When HfTi2O (space group Cmmm) is calculated with PET-OMAD-S (machine-learned potential), the shear modulus (Hill average) is 77.22 GPa, the Young's modulus (Hill average) is 195.0 GPa, the Poisson's ratio (Hill average) is 0.263, the longitudinal speed of sound in a polycrystal is 5.307 km/s, the transverse speed of sound in a polycrystal is 3.011 km/s and the elastic Debye temperature is 412.1 K.
When orthorhombic ordered WSe₁.₅Te₀.₅ (space group Imm2, no. 44) is calculated with rVV10, the shear modulus (Hill average) is 31.55 GPa, the Young's modulus (Hill average) is 77.34 GPa, the highest zone-centre vibration of the computed cell is 283.0 cm⁻¹ and the Poisson's ratio (Hill average) is 0.226.
When Cd3HgSe2STe (space group Cm) is calculated with PET-MAD-S 1.6 (machine-learned potential), the shear modulus (Hill average) is 14.01 GPa, the Young's modulus (Hill average) is 38.15 GPa, the highest zone-centre vibration of the computed cell is 245.4 cm⁻¹, the energy of mixing from Cd3HgSe3Te and Cd3HgS3Te in the Cm structure is -0.211 meV/atom, the Poisson's ratio (Hill average) is 0.361 and the longitudinal speed of sound in a polycrystal is 3.278 km/s.
We ran PET-OMAD-S (machine-learned potential) on monoclinic La₃Y₂LuSb₃Bi₃ (space group Cm, no. 8) and found that its shear modulus (Hill average) is 18.24 GPa, its Young's modulus (Hill average) is 48.83 GPa, its highest zone-centre vibration of the computed cell is 143.2 cm⁻¹, its Poisson's ratio (Hill average) is 0.339, its longitudinal speed of sound in a polycrystal is 3.133 km/s and its transverse speed of sound in a polycrystal is 1.548 km/s.
When tetragonal HfTi₂Pt₄P₄ (space group I4̄2m, no. 121) is calculated with PET-MAD-S 1.6 (machine-learned potential), the shear modulus (Hill average) is 35.55 GPa, the Young's modulus (Hill average) is 97.48 GPa, the elastic constant C11 is 161.9 GPa, the elastic constant C12 is 107.0 GPa, the elastic constant C13 is 106.9 GPa and the elastic constant C33 is 169.6 GPa.
When ZrHgSe2 (space group R-3m) is calculated with PET-OMAD-S (machine-learned potential), the shear modulus (Hill average) is 14.96 GPa, the Young's modulus (Hill average) is 37.19 GPa, the elastic constant C11 is 71.63 GPa, the elastic constant C12 is 15.43 GPa, the elastic constant C13 is 8.19 GPa and the elastic constant C33 is 30.48 GPa.
When ZnTi2Mo (space group P4/mmm) is calculated with PET-OMat-S (machine-learned potential), the shear modulus (Hill average) is 30.91 GPa, the Young's modulus (Hill average) is 85.51 GPa, the elastic constant C11 is 189.8 GPa, the elastic constant C12 is 110.4 GPa, the elastic constant C13 is 92.79 GPa and the elastic constant C33 is 144.5 GPa.
When K5InO4 (space group P2/m) is calculated with GGA-PBEsol, the shear modulus (Hill average) is 4.04 GPa, the Young's modulus (Hill average) is 10.25 GPa, the Poisson's ratio (Hill average) is 0.270, the longitudinal speed of sound in a polycrystal is 2.174 km/s, the transverse speed of sound in a polycrystal is 1.221 km/s and the elastic Debye temperature is 142.3 K.
When rock-salt rubidium hydride (space group Fm3̄m, no. 225) is calculated with GGA-PBEsol, the shear modulus (Hill average) is 9.13 GPa, the Young's modulus (Hill average) is 22.02 GPa, the elastic constant C11 is 28.37 GPa, the elastic constant C12 is 4.57 GPa, the elastic constant C44 is 7.64 GPa and the highest zone-centre vibration of the computed cell is 579.1 cm⁻¹.
We ran EAM (force field) on orthorhombic CoPdCu (space group Imm2, no. 44) and found that its shear modulus (Hill average) is 46.38 GPa, its Young's modulus (Hill average) is 126.0 GPa, its Poisson's ratio (Hill average) is 0.358, its longitudinal speed of sound in a polycrystal is 4.595 km/s, its transverse speed of sound in a polycrystal is 2.160 km/s and its elastic Debye temperature is 309.9 K.
We ran GGA-PBEsol on Hf2VIrO8 (space group Cmm2) and found that its shear modulus (Hill average) is 92.62 GPa, its Young's modulus (Hill average) is 246.0 GPa, its Poisson's ratio (Hill average) is 0.328, its longitudinal speed of sound in a polycrystal is 6.359 km/s, its transverse speed of sound in a polycrystal is 3.219 km/s and its elastic Debye temperature is 479.1 K.
We ran Hartree-Fock on rhombohedral TlCd₂BO₃BrCl (space group R3, no. 146) and found that its shear modulus (Hill average) is 9.51 GPa, its Young's modulus (Hill average) is 25.29 GPa, its elastic constant C11 is 59.77 GPa, its elastic constant C12 is 21.02 GPa and its elastic constant C13 is 14.84 GPa.
We ran MACE-MPA-0 (machine-learned potential) on monoclinic Rb₂Pb₂STe₂ (space group C2/m, no. 12) and found that its shear modulus (Hill average) is 3.65 GPa, its Young's modulus (Hill average) is 9.97 GPa, its highest zone-centre vibration of the computed cell is 168.3 cm⁻¹, its Poisson's ratio (Hill average) is 0.364, its longitudinal speed of sound in a polycrystal is 1.891 km/s and its transverse speed of sound in a polycrystal is 0.875 km/s.
We ran PET-OMat-S (machine-learned potential) on orthorhombic Ta₄NbMo₂ (space group Cmmm, no. 65) and found that its shear modulus (Hill average) is 70.40 GPa, its Young's modulus (Hill average) is 189.5 GPa, its highest zone-centre vibration of the computed cell is 341.6 cm⁻¹, its energy of mixing from Ta4Nb3 and Ta4Mo3 in the P6/mmm structure is -11.28 meV/atom, its Poisson's ratio (Hill average) is 0.346 and its longitudinal speed of sound in a polycrystal is 4.742 km/s.
We ran PET-OMAD-S (machine-learned potential) on tetragonal ordered K₀.₅Cs₀.₅MgAs (space group P4mm, no. 99) and found that its shear modulus (Hill average) is 14.61 GPa, its Young's modulus (Hill average) is 35.59 GPa, its elastic constant C11 is 57.49 GPa, its elastic constant C12 is 6.66 GPa, its elastic constant C13 is 11.82 GPa and its elastic constant C33 is 25.04 GPa.
We ran PET-OMat-S (machine-learned potential) on tetragonal NbCo₂B₂ (space group I4/mmm, no. 139) and found that its shear modulus (Hill average) is 155.1 GPa, its Young's modulus (Hill average) is 390.4 GPa, its elastic constant C11 is 404.5 GPa, its elastic constant C12 is 187.5 GPa, its elastic constant C13 is 198.0 GPa and its elastic constant C33 is 457.1 GPa.
When monoclinic ordered CaAl₀.₅In₁.₅O₄ (space group Pm, no. 6) is calculated with MACE-MPA-0 (machine-learned potential), the shear modulus (Hill average) is 34.25 GPa, the Young's modulus (Hill average) is 93.43 GPa, the highest zone-centre vibration of the computed cell is 631.0 cm⁻¹, the Poisson's ratio (Hill average) is 0.364, the longitudinal speed of sound in a polycrystal is 5.609 km/s and the transverse speed of sound in a polycrystal is 2.595 km/s.
When rhombohedral SrMgPd₂ (space group R3̄m, no. 166) is calculated with MACE-MPA-0 (machine-learned potential), the shear modulus (Hill average) is 23.47 GPa, the Young's modulus (Hill average) is 60.13 GPa, the elastic constant C11 is 91.29 GPa, the elastic constant C12 is 36.40 GPa, the elastic constant C13 is 25.40 GPa and the elastic constant C33 is 64.36 GPa.
When cubic TiPdGe (space group F4̄3m, no. 216) is calculated with PET-OMat-S (machine-learned potential), the shear modulus (Hill average) is 55.38 GPa, the Young's modulus (Hill average) is 146.2 GPa, the elastic constant C11 is 181.4 GPa, the elastic constant C12 is 111.8 GPa, the elastic constant C44 is 75.59 GPa and the Poisson's ratio (Hill average) is 0.320.
We ran PET-OMAD-S (machine-learned potential) on cubic MgPtCu₄ (space group F4̄3m, no. 216) and found that its shear modulus (Hill average) is 58.30 GPa, its Young's modulus (Hill average) is 154.6 GPa, its elastic constant C11 is 212.2 GPa, its elastic constant C12 is 115.4 GPa, its elastic constant C44 is 66.06 GPa and its Poisson's ratio (Hill average) is 0.326.
When ScNi6P4 (space group P-6m2) is calculated with SevenNet-l3i5 (machine-learned potential), the shear modulus (Hill average) is 47.27 GPa, the Young's modulus (Hill average) is 130.7 GPa, the elastic constant C11 is 263.3 GPa, the elastic constant C12 is 162.9 GPa, the elastic constant C13 is 148.3 GPa and the elastic constant C33 is 235.3 GPa.
When tetragonal Tl₂SrSnTe₄ (space group I4̄2m, no. 121) is calculated with GGA-PBEsol, the shear modulus (Hill average) is 6.34 GPa, the Young's modulus (Hill average) is 17.50 GPa, the elastic constant C11 is 36.87 GPa, the elastic constant C12 is 14.74 GPa, the elastic constant C13 is 16.95 GPa and the elastic constant C33 is 50.38 GPa.
When MgCu5 (space group P-62m) is calculated with SevenNet-l3i5 (machine-learned potential), the shear modulus (Hill average) is 33.38 GPa, the Young's modulus (Hill average) is 91.10 GPa, the elastic constant C11 is 136.7 GPa, the elastic constant C12 is 89.60 GPa, the elastic constant C13 is 91.90 GPa and the elastic constant C33 is 212.0 GPa.
When V4In3 (space group P6/mmm) is calculated with MACE-MPA-0 (machine-learned potential) (remark: not the ground state), the shear modulus (Hill average) is 29.52 GPa, the Young's modulus (Hill average) is 79.50 GPa, the elastic constant C11 is 141.2 GPa, the elastic constant C12 is 93.76 GPa, the elastic constant C13 is 43.18 GPa and the elastic constant C33 is 141.2 GPa.
When orthorhombic ordered Sc₀.₂₅In₀.₅Al₀.₂₅N (space group Cmmm, no. 65) is calculated with GGA-PBEsol, the shear modulus (Hill average) is 117.0 GPa, the Young's modulus (Hill average) is 294.3 GPa, the Poisson's ratio (Hill average) is 0.258, the longitudinal speed of sound in a polycrystal is 7.379 km/s and the transverse speed of sound in a polycrystal is 4.214 km/s.
We ran PET-OMAD-S (machine-learned potential) on orthorhombic HfNbC₂ (space group Pmmn, no. 59) and found that its shear modulus (Hill average) is 157.7 GPa, its Young's modulus (Hill average) is 391.7 GPa, its Poisson's ratio (Hill average) is 0.242, its longitudinal speed of sound in a polycrystal is 6.614 km/s, its transverse speed of sound in a polycrystal is 3.857 km/s and its elastic Debye temperature is 563.1 K.
When rhombohedral Au₅In (space group R32, no. 155) is calculated with PET-MAD-S 1.6 (machine-learned potential), the shear modulus (Hill average) is 18.66 GPa, the Young's modulus (Hill average) is 52.84 GPa, the elastic constant C11 is 130.3 GPa, the elastic constant C12 is 96.66 GPa, the elastic constant C13 is 89.29 GPa and the elastic constant C33 is 129.1 GPa.
We ran EAM (force field) on orthorhombic Fe₃NiCo₂ (space group Cmmm, no. 65) (remark: doubtful: it relaxed to a cell whose proportions differ from the given one's by over 8%) and found that its shear modulus (Hill average) is 59.11 GPa, its Young's modulus (Hill average) is 158.6 GPa, its Poisson's ratio (Hill average) is 0.342, its longitudinal speed of sound in a polycrystal is 5.434 km/s, its transverse speed of sound in a polycrystal is 2.663 km/s and its elastic Debye temperature is 395.3 K.
We ran GGA-PBEsol on CdHg2In3Sb3Te3 (space group Cm) and found that its shear modulus (Hill average) is 17.21 GPa, its Young's modulus (Hill average) is 45.37 GPa, its Poisson's ratio (Hill average) is 0.318, its longitudinal speed of sound in a polycrystal is 3.167 km/s, its transverse speed of sound in a polycrystal is 1.636 km/s and its elastic Debye temperature is 167.4 K.
When Sc4SnO8 (space group C2/m) is calculated with SevenNet-l3i5 (machine-learned potential), the shear modulus (Hill average) is 47.09 GPa, the Young's modulus (Hill average) is 123.2 GPa, the Poisson's ratio (Hill average) is 0.308, the longitudinal speed of sound in a polycrystal is 6.408 km/s, the transverse speed of sound in a polycrystal is 3.375 km/s and the elastic Debye temperature is 475.6 K.
When monoclinic ordered NaLaSe₁.₅S₀.₅ (space group Cm, no. 8) is calculated with GGA-PBEsol, the shear modulus (Hill average) is 21.70 GPa, the Young's modulus (Hill average) is 54.42 GPa, the highest zone-centre vibration of the computed cell is 211.3 cm⁻¹, the energy of mixing from NaLaSe2 and NaLaS2 in the R-3m structure is 2.840 meV/atom, the Poisson's ratio (Hill average) is 0.254 and the longitudinal speed of sound in a polycrystal is 3.796 km/s.
We ran SevenNet-0 (machine-learned potential) on tetragonal silver thiophosphate (space group I4̄2m, no. 121) and found that its shear modulus (Hill average) is 8.75 GPa, its Young's modulus (Hill average) is 24.76 GPa, its elastic constant C11 is 59.97 GPa, its elastic constant C12 is 48.93 GPa, its elastic constant C13 is 43.07 GPa and its elastic constant C33 is 52.36 GPa.